Calculated properties

Task: estimate the CCSD(T)//ωB97X-D3(BJ) result for the gas-phase reaction MoO2Br2 + Si(OH)(NH2)3 → MoO2(OSi(NH2)3)Br + HBr (second reactant: a molecular model of a silanol on nitride; surface modeled: silicon nitride) (remark: not checked against measurements; the new group bends back onto the metal, which a surface may not allow).
Answer: reaction enthalpy ΔHr (298 K) -7.5 kJ/mol

Task: estimate the PBEsol on rescaled r2SCAN geometries result for an unsupported (100) film with a thickness of 0.22 nm, made of CoSi (space group No. 198) (4 atomic planes, Co/Si-terminated top and bottom, each cut 0.87 Å above the next Co/Si plane, 300 K, J ∥ higher-σ in-plane <100> axis) (remark: not checked against measurements; the relaxation wasn't fully converged; functionals differ widely on its moments).
Answer: ballistic conductance per unit width for a Fermi level shift of -0.2 eV 2.49 G₀/nm, ballistic conductance per unit width for a Fermi level shift of -0.1 eV 2.32 G₀/nm, ballistic conductance per unit width for a Fermi level shift of +0.1 eV 3.16 G₀/nm and ballistic conductance per unit width for a Fermi level shift of +0.2 eV 2.77 G₀/nm